Task: estimate the SevenNet-0+D3(BJ) (machine-learned potential) result for ordered WS1.5Se0.5 (P-3m1) (+2.4% (0001) biaxial strain, out-of-plane dimension fixed).
Answer: strain energy Es 17.18 meV/atom and half-trace of the in-plane stress tensor (compression negative) 5.992 GPa

Task: estimate the vdW-DF-cx result for Bi2Te (P-3m1) (on the lattice of Bi2Se).
Answer: DOS near EF (about ±0.4 eV) 0.455 states/eV per atom

Task: estimate the PBE+U result for Eu3Pd6Ge2 (Im-3m).
Answer: volume per atom 20.9 Å3/atom

When unstrained Na2NiTiO4 (NaFeO2 type, R-3m) is measured, the density is 4.29 g/cm³ (X-ray density).
Q: What does DFT-PBE give for Na2NiTiO4 (P2/m) ((100) in-plane biaxial strain of -0.75%)?
A: The lattice parameter a is 5.252 Å, the lattice constant b is 3.019 Å, the unit cell dimension c is 5.634 Å, the mass density is 4.232 g/cm³, the average nearest-neighbor distance ⟨dNN⟩ is 2.091 Å and the minimum first-shell distance around Ti is 1.970 Å.

Task: estimate the PET-OMAD-S (machine-learned potential) result for NaHg3 (Pm-3m).
Answer: lowest optical phonon frequency at Γ (imaginary shown as negative) 45.07 cm^-1

Task: estimate the PET-MAD-S 1.6 (machine-learned potential) result for YSc2InN4 (P4mm) (-2.25% biaxial strain in the (001) plane, other dimensions held).
Answer: lowest optical phonon frequency at Γ (imaginary shown as negative) 118.7 cm^-1

Task: estimate the DFT (r2SCAN) result for ZrBeSi (P6_3/mmc) ((10-10) in-plane biaxial strain of -0.75%) (remark: without LO-TO splitting).
Answer: highest phonon wavenumber at q = 0 (without LO–TO splitting) 684 cm^-1

Task: estimate the DFT-PBEsol result for MgZnAl4Te8 (F-43m) (remark: doubtful).
Answer: εs 15.4

Q: What does GFN1-xTB (tight binding) give for ordered Si0.5Ge0.5 (P3m1) ((10-10) in-plane biaxial strain of -1%)?
A: The volume per atom is 22.8 Å3/atom.

Task: estimate the DFT-PBEsol result for Cs2PtC2 (P-3m1) ([0001] axis strained uniaxially by +3%).
Answer: conduction-band effective mass 0.38 m_0

Task: estimate the HSE06@PBE result for Ba3CdSn4O12 (Pmm2).
Answer: calculated min. direct gap 2.596 eV

Q: What does rigid-ion Morse (force field) give for SrSc2ZrO6 (R32)?
A: The volume per atom is 12.8 Å3/atom.